| Compound | Symmetry | Theory | Phonon-limited resistivity at 300 K [μΩ cm] |
|---|---|---|---|
| Zr3CdN | Pm-3m | PBEsol | 45.0 |
| hexagonal AlPdTh | No. 189 | r2SCAN | 46.6 |
| cubic AgPd₂Mg | No. 225 | r2SCAN | 3.5 |
| orthorhombic RuCe₂N₃ | No. 71 | r2SCAN | 20.1 |
| cubic InAuLi₂ | No. 216 | r2SCAN | 9.1 |
| hexagonal CuSrSb | No. 187 | r2SCAN | 62.5 |
| Ti3N2H2 | R-3m | r2SCAN | 16.7 |
| orthorhombic Pd₂RaGe | No. 59 | PBEsol | 24.1 |
| tetragonal OsCaSi | No. 129 | PBEsol | 45.7 |
| CeRhPN | P4/nmm | r2SCAN | 46.6 |
| hexagonal Zr₂ThB₆ | No. 191 | r2SCAN | 8.1 |
| tetragonal Mo₂Ta | No. 139 | PBEsol | 3.9 |
| hexagonal Mg₃NaN | No. 194 | PBEsol | 40.5 |
| monoclinic La₂C₂I | No. 12 | r2SCAN | 62.5 |
| tetragonal RuThSi₃ | No. 107 | r2SCAN | 28.0 |
| tetragonal Cu₁₀KSe₂ | No. 123 | PBEsol | 17.7 |